DFT results

## PdV [No. 51], -0.75% axial strain in the [100] direction
DFT (r2SCAN) results
DOS within ~0.2 eV of E_F: 1.169 states/eV per atom
mean Fermi speed: 2.927 10⁵ m/s
E_strained − E_unstrained: 0.556 meV per atom
applied uniaxial stress (σ > 0 for tension): -1.988 GPa

## AlGaTe3 [No. 9], (100) biaxial strain, ε = +1%
DFT-PBEsol results
lowest zone-center optical phonon frequency (negative if imaginary): 29.07 cm⁻¹

## GeNi5 [No. 65]
hybrid DFT (HSE06) results
remark: doubtful: the result may have an error that comes from the set-up or the analysis; without LO-TO splitting
highest phonon wavenumber at q = 0 (without LO–TO splitting): 447 cm⁻¹

## Ni2SiTi2 [No. 71]
DFT-PBEsol results
remark: without LO-TO splitting
highest phonon wavenumber at q = 0 (without LO–TO splitting): 470 cm⁻¹